r²SCAN run on ordered In0.25Sc0.25Al0.5N (P3m1, trigonal) finished: atomic volume = 12.7 Å³ per atom
GGA-PBEsol run on NbAs (P-6m2, hexagonal) finished: formation enthalpy = -0.74 eV atom⁻¹